Simulation summary

* MgTeO4 (#13): the study of doping limits (r²SCAN, against HSE06's band edges) CBM energy minus n-type Fermi-level pinning energy -0.57 eV
* mercury cadmium zinc selenide (Hg2Cd2ZnSe5) (#119): the study of doping limits (r²SCAN+rVV10, against HSE06's band edges) CBM energy minus n-type Fermi-level pinning energy -0.48 eV, p-type Fermi level limit above Ev -0.05 eV
* Pb2TeSe (#166): the study of doping limits (r²SCAN+rVV10, against HSE06's band edges) CBM energy minus n-type Fermi-level pinning energy -0.09 eV, p-type Fermi level limit above Ev -0.27 eV
* Cu2ZnSiSe4 (Pmn21): the study of doping limits (r²SCAN+rVV10, against HSE06's band edges) CBM energy minus n-type Fermi-level pinning energy 1.10 eV, p-type Fermi level limit above Ev 0.01 eV
* Ca3NBr3 (#11): the study of doping limits (r²SCAN, against HSE06's band edges) CBM energy minus n-type Fermi-level pinning energy -0.08 eV, p-type Fermi level limit above Ev 1.83 eV
* Ga2Ag2Te3S (#5): the study of doping limits (r²SCAN+rVV10, against HSE06's band edges) CBM energy minus n-type Fermi-level pinning energy 0.57 eV, p-type Fermi level limit above Ev -0.15 eV
* Zn2SnSiP4 (I-4): the study of doping limits (r²SCAN+rVV10, against HSE06's band edges) CBM energy minus n-type Fermi-level pinning energy 0.355 eV, p-type Fermi level limit above Ev 0.05 eV
* Al4CO4 (#36): the study of doping limits (r²SCAN+rVV10, against HSE06's band edges) CBM energy minus n-type Fermi-level pinning energy -0.37 eV, p-type Fermi level limit above Ev 1.36 eV
* rubidium copper tantalum telluride (RbCu2TaTe4) (#40): the study of doping limits (r²SCAN+rVV10, against HSE06's band edges) CBM energy minus n-type Fermi-level pinning energy 0.35 eV, p-type Fermi level limit above Ev -0.31 eV, lower of the two doping limits, each measured into the gap from its band edge -0.31 eV
* HgAg4Ge2S7 (#9): the study of doping limits (r²SCAN, against HSE06's band edges) CBM energy minus n-type Fermi-level pinning energy 0.535 eV, p-type Fermi level limit above Ev 0.48 eV
* MgSr2TeO6 (#12): the study of doping limits (r²SCAN, against HSE06's band edges) CBM energy minus n-type Fermi-level pinning energy 0.65 eV, p-type Fermi level limit above Ev 0.84 eV, lower of the two doping limits, each measured into the gap from its band edge 0.65 eV
* ZnAlAsS (R3m): the study of doping limits (r²SCAN, against HSE06's band edges) CBM energy minus n-type Fermi-level pinning energy 0.57 eV, p-type Fermi level limit above Ev 0.31 eV